{"compound": "methylated amorphous SiO2 as a model for SiOCH, with 2.8 Si–CH3 nm⁻² and 1.4 OH nm⁻²", "system": "reaction O-H* + Ru(EtCp)2 → O-Ru(EtCp)* + EtCpH (Ru(EtCp)2 = bis(ethylcyclopentadienyl)ruthenium) at a full inhibitor layer of butanoic acid (bound by nPrCOOH + OH* → C4H7O2* + H2O; 0.7 per nm²), 1.45 nm² slab cell, gas phase at 10 Pa", "method": "transition-state theory on r2SCAN+rVV10", "remark": "not checked against measurements; one patch of a glass that a learned potential made; the slab may have a lower form; with estimated vibrations", "log10 of the rate constant of desorption of the gaseous product in s⁻¹ (250 °C)": 5.7, "log10 of the reaction probability per collision (250 °C)": -23.9}